Calculated properties

| crystal | symmetry | case | functional | calculated minimum direct band gap [eV] |
|---|---|---|---|---|
| (11-20)-oriented LaAgF₄ surface | R-3m, No. 166 | film 6.2 angstroms in thickness | DFT-PBEsol | 2.771 |
| (110)-oriented thorium chloride surface | I4₁/amd, No. 141 | film 14.9 angstroms in thickness | HSEsol | 5.270 |